When rhombohedral TiFeCo3Au (space group R3m) is calculated with MACE-MPA-0 (machine-learned potential), the modulus of rigidity (Hill average) is 75.07 GPa, the VRH Young's modulus is 199.3 GPa, the max. Γ phonon freq. (computed cell) is 280.0 1/cm, the energy relative to the composition-weighted average of TiCo4Au and TiFe4Au in their F-43m forms is -23.08 meV atom⁻¹, the isotropic Poisson ratio (VRH) is 0.328 and the v_L (polycrystal) is 5.345 km/s.
We ran rVV10 on trigonal ordered In0.5Ga0.5S0.75Te0.25 (space group P3m1) and found that its modulus of rigidity (Hill average) is 15.31 GPa, its VRH Young's modulus is 39.37 GPa, its second-order elastic constant C11 is 71.99 GPa, its second-order elastic constant C12 is 22.77 GPa and its second-order elastic constant C13 is 14.62 GPa.